formula	case	method	remark	log10 kf (kf in s⁻¹, ZPE-corrected) at 125 °C	log10 kf (kf in s⁻¹, ZPE-corrected) at 400 °C	log10 of the reverse-reaction rate per second with zero-point vibrational energy correction, 125 °C	log10 of the reverse-reaction rate per second with zero-point vibrational energy correction, 400 °C
carbon dangling bond (C on a top-layer Si site, with three C neighbors) near the interface between SiO2 and the polar faces of 4H-SiC (model 4)	0.9 Å into the 4H-SiC from interface 1, the Si face, (0001), of 4H-SiC against SiO2, total charge -1, reaction: C-H + H in a bond of the channel → bare C + H2	HSE06 + transition-state theory with a kT/h prefactor	one path at one site in one model; the bonds that change differ from those named; this method missed its lab check	-6.9	1.4	7.5	9.9